Cu(001) on TiO2(100) (rutile structure)
functional: r2SCAN+rVV10
remark: this method failed a lab check: a work of adhesion's change between two substrates
contact angle: 123 degrees

Rh(001) on LaScO3(010) (orthorhombic perovskite structure)
functional: r2SCAN+rVV10
remark: this method failed a lab check: a work of adhesion's change between two substrates
contact angle: 116 degrees

TiN(001)/polar orthorhombic hafnia-type ZrO₂(100)
functional: r2SCAN+rVV10
remark: this method failed a lab check: a work of adhesion's change between two substrates
contact angle: 90.6 degrees